Within r2SCAN+rVV10, the reaction CH3* → CH2* + H* (decomposition of an adsorbed fragment; the group's H moves to a surface Ga atom that is two bonds from its site, and its C atom bonds to a surface Sb atom that is bonded to its site) at two bonded surface atoms (Ga-CH3 and Sb-H) on otherwise uncovered (110) surface of GaSb (1.58 nm² surface cell) (remark: a structure isn't fully relaxed) is found to have a H-Ga distance at the transition state (a bond that the reaction forms) of 1.67 Å, a C-Sb distance at the transition state (a bond that the reaction forms) of 3.12 Å, a C-H distance at the transition state (a bond that the reaction breaks) of 2.03 Å and a lower bound on the transition state's imaginary frequency of 914 cm-1.